Calculated properties

At the r2SCAN+rVV10 level, HfO2:Si in the polar orthorhombic phase at 6.25% cation substitution, the dopants filling adjacent (010) cation planes in turn (Hf30Si2O64 cell at zero stress, coherent polarization reversal in which polar layers become spacers and vice versa) shows a volume per cation site (at the transition state) of 33.09 Å³ and a calculated band gap (at the transition state) of 5.02 eV.

According to ωB97M-V//ωB97X-D3(BJ), gaseous Rh(NMe2) (name: (dimethylamido)rhodium) (remark: a ground state's spin is unsure) has a change in the cation's energy on relaxing from the neutral's geometry of -0.08 eV.

According to HSE06, In incorporated on the Si sublattice in beta-trisilicon tetranitride has a distance from the In atom to its nearest neighbour, N (charge 0) of 1.99 Å, a displacement of the In atom from the lattice site (charge 0) of 0.12 Å, a distance from the In atom to its nearest neighbour, N (charge -1) of 2.01 Å, a displacement of the In atom from the lattice site (charge -1) of 0.10 Å, a distance from the In atom to its nearest neighbour, N (charge -3) of 2.20 Å and a displacement of the In atom from the lattice site (charge -3) of 1.93 Å.

At the B2GP-PLYP-D3(BJ)//ωB97X-D3(BJ) level, gaseous Ga(acac)3 (name: tris(acetylacetonato)gallium) (remark: not checked against measurements) shows a vertical ionization energy of 8.24 eV, an adiabatic ionization energy of 7.57 eV, an adiabatic electron affinity of 0.02 eV and an anion vertical detachment energy of 0.48 eV.

According to PBEsol (partly with r2SCAN force constants) + T-matrix and Boltzmann transport, Al on C's site in C (Fd-3m) (charge +1, 2 unpaired electrons, no free-carrier scattering, 1e20 defects/cm³) (remark: the same calculation in r2SCAN missed its lab check on dopants that give free carriers; leaves out scattering by the defect's spin or reorientation; rough, as its spin state depends on the k-points) has a mean phonon-defect scattering rate (4 THz) of 0.70 ns⁻¹, a mean phonon-defect scattering rate (6 THz) of 4.4 ns⁻¹, a mean phonon-defect scattering rate (8 THz) of 26 ns⁻¹, a mean phonon-defect scattering rate (12 THz) of 240 ns⁻¹, a mean phonon-defect scattering rate (16 THz) of 160 ns⁻¹ and a mean phonon-defect scattering rate (24 THz) of 110 ns⁻¹.

At the r²SCAN level, a Zn atom (bonded to 4 O at 1.93 to 2.18 Å) in non-crystalline Ga-Zn oxide of metal composition Ga:Zn = 1:2 (defect-free, melt-quenched sample 2) (remark: such values missed their lab check; a learned potential made the glass) shows a quadrupole coupling C_Q of ⁶⁷Zn of 24.8 MHz and a field-gradient asymmetry η of 0.39.

According to r²SCAN, a defect pair of F incorporated on the O sublattice and an O-site vacancy in sapphire (aluminium oxide) (energetically preferred configuration in each charge state) (remark: the supercell may bias an open shell's anisotropy; not checked against measurements) has a slope of the formation energy with tensile biaxial strain in the (001) plane (charge 0) of -3 meV/%, a slope of the formation energy with tensile strain under uniaxial stress along [100] (charge 0, minimum over orientations) of -27 meV/% and a slope of the formation energy with tensile strain under uniaxial stress along [100] (charge 0, maximum over orientations) of 46 meV/%.

At the r2SCAN + T-matrix and Boltzmann transport level, a Re substitutional in diamond cubic elemental silicon (Fd-3m) (-1 charge state, excluding phonon scattering by free carriers) (remark: this method missed its lab check on dopants that give free carriers) shows a lattice thermal conductivity at 300 K (1e17 defects/cm³) of 163 W/(m K), a lattice thermal conductivity at 300 K (1e18 defects/cm³) of 154 W/(m K), a lattice thermal conductivity at 300 K (1e19 defects/cm³) of 120 W/(m K) and a lattice thermal conductivity at 300 K (1e20 defects/cm³) of 58.2 W/(m K).

At the optB88-vdW//r2SCAN+rVV10 level, tetrakis(dimethylamido)hafnium adsorbed on a full inhibitor layer of butanethiol (bound by BuSH → C4H9S* + ½ H2; 5.6 per nm²), less one molecule per cell, on bare copper(110) (supercell area of 1.08 nm²) (remark: not checked against measurements) shows a molecular adsorption energy (negative if bound) of -1.03 eV.

At the HISS level, an O vacancy in amorphous In-Ga oxide (In:Ga = 1:5) (mean over samples, Fermi level at the conduction band minimum, against ½O2) (remark: a learned potential made the glass; not checked against measurements) shows a formation energy at the most stable site (charge +2) of 3.75 eV and a formation energy at the most stable site (charge 0) of 3.08 eV.

According to ωB97M-V/SMD//B3LYP-D4, OH⁻-mediated Si–C bond scission in the SiCN model cluster Si(NH2)3-CH2SiH3 in water (microsolvated by 3 extra waters, 1 mol/L etchant, associative route) (remark: this method missed its lab check; the change with temperature is unreliable) has a Gibbs energy barrier at 80 °C (largest rise from the reactants or any minimum reached first) of 116.4 kJ/mol and a log10 of the Eyring rate per bond in s⁻¹ (80 °C, 1 mol/L of etchant) of -4.4.

According to LAK on r2SCAN geometries, an O atom (bonded to 2 In, 1 Ga and 1 Zn; 2.94 Å from the defect) at an O vacancy holding one H (charge +1; as H on metal; the missing O was bonded to 3 In and 1 Zn; nearest metals Zn at 2.1 Å, In at 2.1 Å, In at 2.6 Å, In at 2.8 Å and Ga at 3.0 Å) in amorphous InGaZnO4 (remark: such values missed their lab check; a learned potential made the glass; the structure isn't a minimum in HSE06) has a quadrupole coupling C_Q of ¹⁷O of 2.07 MHz.

At the LDA level, lanthanum- and aluminum-doped Pca2_1 ZrO2 with the two dopants on 3.12% and 3.12% of the cation sites respectively and 1.56% of the O sites vacant for charge compensation (zero external stress, random alloy modelled by one Zr30LaAlO63 SQS) shows a mean static permittivity (at fixed strain) of 24.8, a static permittivity along the long axis a (at fixed strain) of 21.9, a static permittivity along b (at fixed strain) of 25.8 and a static permittivity along the polar axis c (at fixed strain) of 26.7.

According to r2SCAN on HSE06 geometries, a H interstitial in 3C-gallium(III) phosphide (spin-1/2 defect with charge 0 in a roughly C_3v configuration) (remark: this charge is never the stable one) has a net spin on all the Ga atoms of 0.46 electrons, a net spin on all the H atoms of 0.20 electrons and a net spin on all the P atoms of 0.34 electrons.

According to ωB97M-V/SMD//B3LYP-D4, the first transition state in the aqueous cleavage of the Si-O bond of Si(OSiH3)2(CH3)-OSiH3 (a cluster model of a low-k organosilicate) by water (helped by NH4⁺) (3 further explicit waters, etchant at 1 mol/L, associative path; at this point: Si-O forms and 2 H transfers) has a Si-O Wiberg bond order (bond to the leaving group) of 0.47, an intrinsic atomic orbital charge on the central Si of 1.75 e, an intrinsic atomic orbital charge on the leaving O of -1.00 e and a Si-O Wiberg bond order (forming bond) of 0.51.

According to scalar-relativistic r2SCAN, an isolated He⁰–Pb⁰ atom pair (in the lowest electronic state located) has a highest occupied orbital energy (2.4 Å apart) of -4.18 eV and a highest occupied orbital energy (2.6 Å apart) of -4.19 eV.

At the transition-state theory on rev-vdW-DF2//r2SCAN+rVV10 level, the reaction WF6 → WF5* + F* at a full inhibitor layer of acetylacetone (enol) (bound by Hacac → C5H7O2* + ½ H2; 3.4 per nm²), less one molecule per cell, on pristine (100) surface of TiN (surface cell area 1.78 nm², p = 10 Pa) (remark: not checked against measurements; from a constrained structure, not a true saddle; the rate leaves out the wait in a deeper state, so may be far too fast; the top may be a constrained point on the way into the layer; with estimated vibrations) shows a log10 of the reverse rate constant in s⁻¹ (400 °C) of -4.9 and a log10 of the reaction probability per collision (400 °C) of -0.7.

According to ωB97M-V//ωB97X-D3(BJ), the breakup of the free negative ion TeOCl⁻ into TeO and Cl⁻ fragments (remark: not checked against measurements; a ground state's spin is unsure) has a dissociation energy at 0 K of 1.20 eV.

At the LDA level, vacancy-compensated ZrO2:Y (space group Pca21, 6.25 at.% Y on a cation basis, 1.56% of O sites empty, dopants filling neighboring cation planes ⊥ c in turn) (fully relaxed Zr30Y2O63 supercell, single-domain, x_1 along the long axis and x_3 along P, with P referenced to fluorite) (remark: not checked against measurements) shows a piezoelectric constant d33 of -1.2 pm/V, a piezoelectric constant d31 of 4.4 pm/V, a piezoelectric constant d32 of -5.3 pm/V, a piezoelectric constant d15 of 1.5 pm/V, a piezoelectric constant d24 of 14.3 pm/V and a piezoelectric constant d33,f of a clamped film (along c) of -1.75 pm/V.

According to RPBE ΔSCF on r2SCAN+rVV10 geometries, a surface Ru atom (bonded to 6 Al and 4 Ru, and to F of the adsorbate; level with the adsorbate-free surface's top heavy atom) beside intact adsorbed TiF4 on bare, unpassivated (110) RuAl (1.00 nm⁻² coverage) (remark: its lab check passed, but had no case like this; its calibration, in a metal, may not carry over) has a core-level Ru 3d5/2 binding energy (from the Fermi level, calibrated to one measured line) of 278.73 eV.

At the LAK level, D019 ZrNi3 (P63/mmc) (r²SCAN geometry) shows a product ρλ of resistivity and mean free path (constant mean free path, along a) of 60.8 ×10⁻¹⁶ Ω m², a product ρλ of resistivity and mean free path (constant mean free path, along c) of 20.8 ×10⁻¹⁶ Ω m² and a product ρλ of resistivity and mean free path (constant mean free path, from the conductivity's mean over directions) of 37.0 ×10⁻¹⁶ Ω m².

According to ωB97M(2)//PBE0-D3(BJ), the gas-phase reaction AlMe2(NMe2) → AlHMe2 + MeN=CH2 (remark: not checked against measurements) has a reaction enthalpy at 298 K of 188.4 kJ/mol.

According to ωB97M-V//ωB97X-D3(BJ), the gas-phase dissociation Ru(CNMe)⁺ → Ru⁺ + CNMe (CNMe: methyl isocyanide) (remark: not checked against measurements; unsure, as CCSD(T) disagrees; an atom's spin-orbit lowering may be too small) has a dissociation energy at 0 K of 2.52 eV.

At the HSE06 level, a defect pair of N incorporated on the C sublattice and a F interstitial in 4H-carborundum (P63mc) (4H polytype, charge +1, spin 1/2, on the quasi-cubic site of C, about Cs symmetry, nucleus: C with 4 Si at 1.88 to 1.92 Å, 3.12 Å from the atom with the most spin, mean of 2 alike) (remark: this charge is never the stable one) shows a principal ¹³C hyperfine value (smallest in size) of 1.75 MHz, a principal ¹³C hyperfine value (middle in size) of 2.00 MHz, a principal ¹³C hyperfine value (largest in size) of 6.41 MHz and a core-polarization part of the isotropic ¹³C hyperfine coupling of -1.22 MHz.